r²SCAN predicts that CoSbSe(101) surface [Pmn2_1, no. 31] (remark: on the first side of (101), next to Co and Sb) has a H2 dissociation barrier starting from the gas-phase molecule at the r2SCAN level of 0.67 eV, a kinetic barrier to dissociation of surface-bound H2 with the r2SCAN meta-GGA of 1.03 eV, a TS energy for H2 bond scission calculated with the r2SCAN meta-GGA of 0.67 eV and a r²SCAN co-adsorption energy of adjacent H2 fragments of -0.11 eV.

r2SCAN+rVV10 predicts that Ca6Ga2As2Se5 [R3m, no. 160] has a ΔEf of -1.8 eV atom⁻¹.

r²SCAN predicts that KCdAs [P4/nmm, no. 129] has a net magnetic moment μ of 0.0 μB per atom.

r²SCAN gives Ba4CuNiTi2O12 [C2/m, no. 12] a bulk modulus K of 124 GPa.

r²SCAN gives the (2-1-11) surface of TmCu3I6 [P-31m] a surface energy γ of 0.2 J/m2.

r2SCAN+U+rVV10 gives NiSe2O7 [P2_1, no. 4] a calculated bandgap energy of 3.3 eV.

r²SCAN predicts that Sr3Be2ZnSi3 [Cmcm] has a calculated bandgap energy of 0.0 eV.

r2SCAN+rVV10 predicts that MgCl2·2H2O [C2/m, no. 12] has a shear modulus G of 13 GPa and a Young's modulus of 34 GPa.